HSE06 (relaxed in HSE06) run on interstitial O2 in an amorphous In–Ga–Zn oxide with atomic ratio In:Ga:Zn = 2:1:2, Fermi level at the conduction band minimum, against O2 gas (remark: a learned potential made the glass; not checked against measurements, and a related check on crystals missed; without dispersion) finished: σ(E_f) across void-adjacent sites for q = 0 = 0.44 eV, σ(E_f) across void-adjacent sites for q = -1 = 0.37 eV, σ(E_f) across void-adjacent sites for q = -2 = 0.33 eV
r²SCAN run on interstitial O2 in an amorphous In–Ga–Zn oxide with atomic ratio In:Ga:Zn = 2:1:1, Fermi level at the conduction band minimum, against O2 gas (remark: a learned potential made the glass; not checked against measurements, and a related check on crystals missed; without dispersion) finished: σ(E_f) across void-adjacent sites for q = 0 = 0.49 eV, σ(E_f) across void-adjacent sites for q = -1 = 0.28 eV, σ(E_f) across void-adjacent sites for q = -2 = 0.29 eV
DD-PBE0 run on one added water molecule (whole or as two hydroxyls) in amorphous Ga-Zn oxide (Ga:Zn = 1:5), Fermi level at the conduction band minimum, against water vapour (remark: a learned potential made the glass; not checked against measurements, and a related check on crystals missed; without dispersion) finished: standard deviation over sites beside voids of the formation energy (charge 0, as two hydroxyls) = 0.34 eV, standard deviation over sites beside voids of the formation energy (charge 0, as a whole molecule) = 0.28 eV
HISS run on N2 as a molecular interstitial in an amorphous InGaZnO4 matrix, Fermi level at the conduction band minimum, against N2 gas (remark: a learned potential made the glass; not checked against measurements; without dispersion) finished: σ(E_f) across void-adjacent sites for q = 0 = 0.51 eV
HSE06 (relaxed in HSE06) run on interstitial H2 in an amorphous In–Ga–Zn oxide with atomic ratio In:Ga:Zn = 2:1:3, Fermi level at the conduction band minimum, against H2 gas (remark: a learned potential made the glass; not checked against measurements) finished: formation energy SD across sites bordering voids (H2 undissociated, charge state 0) = 0.16 eV
HSE06 (relaxed in HSE06) run on interstitially incorporated N2 molecule in amorphous indium-gallium oxide (In:Ga molar ratio of 1:1), Fermi level at the conduction band minimum, against N2 gas (remark: a learned potential made the glass; not checked against measurements; without dispersion) finished: σ(E_f) across void-adjacent sites for q = 0 = 0.51 eV
HSE06 (relaxed in HSE06) run on interstitial O2 in an amorphous In–Ga–Zn oxide with atomic ratio In:Ga:Zn = 1:3:2, Fermi level at the conduction band minimum, against O2 gas (remark: a learned potential made the glass; not checked against measurements, and a related check on crystals missed; without dispersion) finished: σ(E_f) across void-adjacent sites for q = 0 = 0.29 eV, σ(E_f) across void-adjacent sites for q = -1 = 0.24 eV, σ(E_f) across void-adjacent sites for q = -2 = 0.37 eV
r²SCAN run on interstitial H2 in an amorphous In–Ga–Zn oxide with atomic ratio In:Ga:Zn = 5:1:6, Fermi level at the conduction band minimum, against H2 gas (remark: a learned potential made the glass; not checked against measurements) finished: formation energy SD across sites bordering voids (H2 undissociated, charge state 0) = 0.13 eV
DD-PBE0 run on interstitially incorporated H2 molecule in amorphous indium-zinc oxide (In:Zn molar ratio of 5:1), Fermi level at the conduction band minimum, against H2 gas (remark: a learned potential made the glass; not checked against measurements) finished: formation energy SD across sites bordering voids (H2 undissociated, charge state 0) = 0.13 eV
DD-PBE0 run on interstitial H2 in an amorphous In–Ga–Zn oxide with atomic ratio In:Ga:Zn = 1:3:6, Fermi level at the conduction band minimum, against H2 gas (remark: a learned potential made the glass; not checked against measurements) finished: formation energy SD across sites bordering voids (H2 undissociated, charge state 0) = 0.11 eV
HISS run on an interstitial O2 molecule in amorphous In-Zn oxide (In:Zn = 2:1), Fermi level at the conduction band minimum, against O2 gas (remark: a learned potential made the glass; not checked against measurements, and a related check on crystals missed; without dispersion) finished: σ(E_f) across void-adjacent sites for q = 0 = 0.46 eV, σ(E_f) across void-adjacent sites for q = -1 = 0.41 eV, σ(E_f) across void-adjacent sites for q = -2 = 0.45 eV
DD-PBE0 run on absorbed moisture (a single H2O, molecular or as two -OH groups) in amorphous indium-gallium-zinc oxide with a metal atom ratio of 3:2:1, Fermi level at the conduction band minimum, against water vapour (remark: a learned potential made the glass; not checked against measurements, and a related check on crystals missed; without dispersion) finished: standard deviation over sites beside voids of the formation energy (charge 0, as two hydroxyls) = 0.42 eV, standard deviation over sites beside voids of the formation energy (charge 0, as a whole molecule) = 0.25 eV
DD-PBE0 run on interstitially incorporated O2 molecule in amorphous indium-zinc oxide (In:Zn molar ratio of 1:5), Fermi level at the conduction band minimum, against O2 gas (remark: a learned potential made the glass; not checked against measurements, and a related check on crystals missed; without dispersion) finished: σ(E_f) across void-adjacent sites for q = -1 = 0.66 eV, σ(E_f) across void-adjacent sites for q = -2 = 0.73 eV
DD-PBE0 run on interstitial H2 in an amorphous In–Ga–Zn oxide with atomic ratio In:Ga:Zn = 4:1:1, Fermi level at the conduction band minimum, against H2 gas (remark: a learned potential made the glass; not checked against measurements) finished: formation energy SD across sites bordering voids (H2 undissociated, charge state 0) = 0.16 eV
HSE run on interstitial H2 in an amorphous In–Ga–Zn oxide with atomic ratio In:Ga:Zn = 1:1:4, Fermi level at the conduction band minimum, against H2 gas (remark: a learned potential made the glass; not checked against measurements) finished: formation energy SD across sites bordering voids (H2 undissociated, charge state 0) = 0.13 eV
r²SCAN run on interstitial H2 in an amorphous In–Ga–Zn oxide with atomic ratio In:Ga:Zn = 10:1:1, Fermi level at the conduction band minimum, against H2 gas (remark: a learned potential made the glass; not checked against measurements) finished: formation energy SD across sites bordering voids (H2 undissociated, charge state 0) = 0.15 eV